First-principles data

A-La2O3, defect pair of an oxygen vacancy and a fluorine atom occupying an oxygen lattice site (VO–FO), charge -2, spin 3/2, on the O site with 6 La at a mean 2.73 Å and the O site with 4 La at a mean 2.39 Å, about Cs symmetry, nucleus: La with 6 O at 2.40 to 3.05 Å, 3.76 Å from the atom with the most spin by r2SCAN on HSE06 geometries (remark: hardly checked against measurements for such a metal; the ground state is unsure; the orbital term is left out, and may be large; the isotropic part lacks core polarization) => isotropic HFCC for lanthanum-139 55.7 MHz, anisotropic HF constant b of ¹³⁹La (defined by A∥ = a + 2b) -2.62 MHz